1. crystalline VC on top of ZrO₂, with 4.5 O/nm² at the interface: r²SCAN (remark: a learned potential made the glass; this method failed its lab check) eWF 3.954 eV
2. largely disordered Zr₃Y on top of ZrO₂, with 2 O/nm² at the interface: r²SCAN (remark: a learned potential made the glass; this method failed its lab check) eWF 3.572 eV
3. largely disordered Al₃Pt on top of ZrO₂, with 7 O/nm² at the interface: r²SCAN (remark: a learned potential made the glass; this method failed its lab check) eWF 3.393 eV
4. V₃Nb on top of ZrO₂: r²SCAN (remark: a learned potential made the glass; this method failed a lab check: effective work function on HfO₂) eWF 3.785 eV